TiMoAl4 in Amm2, No. 38, biaxial ε_∥ = -2%, (010) plane; optB88-vdW; computed E_gap 0.00 eV
NbPI in P-6m2, No. 187; PBE+D3(BJ); mean atomic volume 21.4 Å^3/atom
HfSn3S5Se3 in Pm, No. 6; PBE+D3(BJ); ΔH_f -0.72 eV per atom
Tl3AsS3 in R3m; DFT-PBEsol (remark: doubtful); static dielectric constant κ 25.6
Zn2HgSeTe2 in I-4m2; PBEsol+D3; mean atomic volume 28.1 Å^3/atom
LaAgOTe in P3m1; DFT-HSE06; computed lowest direct band-gap energy E_dir 0.410 eV
Ba2SrTi3O9 in P4mm, +1% biaxial strain in the (100) plane; rigid-ion Morse (force field); mean atomic volume 12.7 Å^3/atom
WPt6Al6 in Cm, -2% biaxial strain in the (001) plane; DFT-r2SCAN; electronic density of states near the Fermi level (within about 0.4 eV) 0.389 states/eV per atom
Ca2HfRuO6 in C2/m; vdW-DF2; computed E_gap 0.00 eV
ordered Sn0.2Si0.8C in P3m1, No. 156, [1-100]–[11-20] shear strain: +1.12%; HSE06@PBE; computed lowest direct band-gap energy E_dir 3.358 eV
WRuCuAl in Pmmm, No. 47, pressurized to 7.5 GPa; DFT-r2SCAN; electronic density of states near the Fermi level (within about 0.2 eV) 0.402 states/eV per atom; avg. Fermi velocity v_F 5.675 10⁵ m/s
MnNiSb6 in C2/m, No. 12; DFT (LDA); net magnetic moment μ 0.13 Bohr magnetons per atom
In3P2As in Imm2, No. 44; PET-OMat-S (machine-learned potential); Voigt–Reuss–Hill shear modulus 29.69 GPa; VRH Young's modulus 75.29 GPa
KMoS2 in P-1, No. 2, -1% strain applied along the [100] axis; DFT-PBE; electron effective mass m* 0.58 mₑ
ordered As2Se1.5S1.5, 2D sheet, uniaxial ε = -1% along the shortest lattice translation; DFT-HSE06; computed lowest direct band-gap energy E_dir 3.057 eV
ZrGeSi2O8 in C2, No. 5; GLLB-SC; electron effective mass m* 0.78 mₑ